{"compound": "α-cristobalite SiO2(101) with 4.9 single silanols per nm²", "system": "reaction O-H* + AlMe3 → O-AlMe2* + CH4 (first ligand exchange), 1.63 nm² cell", "method": "ωB97M-V//r2SCAN+rVV10", "remark": "not checked against measurements", "E_ads before reaction (negative = bound) [eV]": -1.06, "energy change on going from the separated reactants to the separated products [eV]": -2.43, "energy of the separated products relative to the separated reactants, at the best site found [eV]": -2.68, "ΔE_rxn from the separated reactants to the adsorbed products, prior to desorption [eV]": -2.60, "ΔE_des of the gaseous product [eV]": 0.17}
{"compound": "the reaction cyclo[C(C(C)(CH3))CHCHC(CH3)CHCH]* + O* → cyclo[C(C(C)(CH3))CHCHC(CH2)CHCH]* + OH* on Ru(0001)", "method": "harmonic transition-state theory on rev-vdW-DF2", "remark": "this method missed its lab check on barriers", "log10(k_f/s⁻¹) at 200 °C, per site at unit coverages": -3.0, "log10(k_f/s⁻¹) at 300 °C, per site at unit coverages": -0.2, "log10(k_f/s⁻¹) at 400 °C, per site at unit coverages": 1.7, "log10 of the reverse rate coefficient in s⁻¹ per surface site at 300 °C, for unit coverages of the reacting species": 3.2}
{"compound": "InGaZnO4 quenched into the amorphous state at 3 K ps⁻¹", "system": "O atom (bonded to 2 In and 1 Ga; to 2 In, 1 Ga and 1 Zn without the defect; 2.78 Å from the defect) at an O vacancy holding one H (charge -1; as H on metal; the missing O was bonded to 1 In, 1 Ga and 1 Zn; nearest metals In at 1.7 Å, Ga at 1.8 Å, Zn at 2.1 Å, Zn at 2.8 Å and Ga at 3.1 Å)", "method": "LAK on r2SCAN geometries", "remark": "such values missed their lab check; a learned potential made the glass; metals trap two of the electrons, and in HSE06 such forms are almost never as stable as charge +1", "¹⁷O quadrupole coupling C_Q (eQV_zz/h) [MHz]": 4.66}
{"compound": "amorphous oxide with a metal composition of In:Ga:Zn = 1:3:6", "system": "Zn atom (neighbours O at 2.00, 2.01 and 2.03 Å; nearest metal Zn at 2.83 Å; 2.19 Å from the defect) at an O vacancy holding one H (charge 0; as H on metal; the missing O was bonded to 1 Ga and 3 Zn; nearest metals Zn at 1.8 Å, Ga at 1.9 Å, Zn at 2.2 Å, Zn at 2.7 Å and Zn at 3.5 Å)", "method": "HSE06 on r2SCAN geometries", "remark": "a learned potential made the glass; it may ionize in a larger cell; this form is never the stable one in HSE06", "s-orbital spin population in the atom's PAW sphere [electrons]": 0.032, "p-electron spin moment of the atom within its PAW sphere [electrons]": 0.021, "local d spin magnetization in the PAW sphere [electrons]": 0.006}
{"compound": "gas-phase DEA channel As(OH)2 + e⁻ → As(OH) + OH⁻", "method": "r2SCAN-D4//ωB97X-D3(BJ)", "remark": "not checked against measurements", "0 K thermochemical limit for the reaction [eV]": 1.87}
{"compound": "gaseous Sb(vinyl)3", "system": "name: trivinylantimony", "method": "ωB97M-V without VV10//ωB97X-D3(BJ)", "remark": "not checked against measurements", "α_iso (static, electronic) [Å³]": 18.1}
{"compound": "gas-phase reaction InCl2I → InCl2 + I", "method": "PBE0-D3(BJ)", "remark": "not checked against measurements", "BDE at 298 K [kJ mol⁻¹]": 250.3, "entropy of reaction at 298 K and 1 bar [J/(mol K)]": 130}
{"compound": "*SiClI → *SiCl + *I on C54-TiSi2(111) (Si-terminated)", "method": "rev-vdW-DF2", "stretched Si-I bond length in the TS geometry (bond breaking) [Å]": 3.74, "transition-state imaginary-mode wavenumber with immobile slab atoms, sign dropped [cm-1]": 28, "Q_ads^TS (Bader, net) [e]": -0.51, "ΔZPE‡ (forward) [eV]": -0.01}
{"compound": "Ir(111)-(2×2) with 0.25 ML of O in fcc sites", "system": "surface Ir atom (bonded to 9 Ir, and to Br of the adsorbate; 1.2 Å below the adsorbate-free surface's top heavy atom; one of 2 alike) beside reacted HBr (split into Br (on Ir) and H (on O)), surface coverage 0.98 nm⁻²", "method": "PBEsol ΔSCF on r2SCAN+rVV10 geometries", "remark": "other products may be lower", "Ir 4f7/2 core-level binding energy (CLBE, Fermi-level reference, aligned to one measured peak) [eV]": 60.34, "Ir 4f7/2 core-level shift with respect to the substrate line [eV]": -0.47}
{"compound": "monoclinic hafnium oxide", "system": "Ag_i, total magnetic moment 0 μB for q = +1 and 1 μB for q = 0", "method": "HSE", "remark": "one charge is never the lowest (negative U); from an extrapolated curve; such values missed their lab check", "ΔE_rel at q = 0, initial geometry q = +1 [eV]": 0.91, "Huang–Rhys factor in charge state 0, starting from the geometry of charge state +1": 25}
{"compound": "ZnF2 (110)", "system": "reaction Zn* + 2 F* + 2 HCl(g) → Zn vacancy + ZnCl2(g) + 2 HF(g) at a top Zn atom (originally bonded to 5 F), 1.65 nm² supercell", "method": "HSE06-D3(BJ)//r2SCAN+rVV10", "remark": "r2SCAN+rVV10 missed its lab check on which materials etch", "overall reaction energy per removed atom [eV]": 2.14}
{"compound": "gas-phase reaction GeCl → Ge + Cl", "method": "ωB97M(2)//PBE0-D3(BJ)", "BDE at 298 K [kJ mol⁻¹]": 386.6}
{"compound": "one Li atom on free-standing monolayer 1H-MoS2 with one S vacancy in the upper face, at 4% biaxial tension", "method": "rev-vdW-DF2 on r2SCAN+rVV10 geometries", "remark": "not checked against measurements; assumes that the spin changes freely", "top-to-bottom penetration barrier (E_b) from the as-landed adsorbed state [eV]": 3.69, "E_b(bottom→top) through the sheet, referenced to the landing site [eV]": 3.69}
{"compound": "amorphous oxide with a metal composition of In:Ga:Zn = 4:2:3", "system": "O atom (neighbours Ga at 1.88 Å (which has 4 O), In at 2.05 Å (5 O), In at 2.06 Å (5 O); 2.43 Å from the defect) at an O vacancy (charge 0; the missing O was bonded to 3 In and 1 Zn; nearest metals Zn at 1.8 Å, In at 2.1 Å, In at 2.6 Å, In at 2.7 Å and Ga at 3.1 Å)", "method": "r²SCAN", "remark": "not checked against measurements; a learned potential made the glass; with the core hole its sign may differ", "O 1s binding energy shift in the initial-state approximation, relative to the O mean in the pristine film [eV]": 0.09, "O 1s binding energy shift in the initial-state approximation, relative to the same atom without the defect [eV]": 0.54}
{"compound": "a 4-atom Ir cluster on Ag(111)", "system": "unreacted with the surface", "method": "RPBE", "remark": "the same calculation in r2SCAN+rVV10 missed its lab check", "energy of the heaped or upright form less the flat-lying form [eV]": 1.14}
{"compound": "surface reaction CH3C(O)O(ads) + O(ads) → CH2C(O)O(ads) + OH(ads) on Cu(111)", "method": "harmonic transition-state theory on RPBE//rev-vdW-DF2", "remark": "no saddle was found on the path", "log10(k_f/s⁻¹) at 200 °C, per site at unit coverages": -0.4, "log10(k_f/s⁻¹) at 300 °C, per site at unit coverages": 2.0, "log10(k_f/s⁻¹) at 400 °C, per site at unit coverages": 3.8, "log10 of the reverse rate coefficient in s⁻¹ per surface site at 300 °C, for unit coverages of the reacting species": 12.2}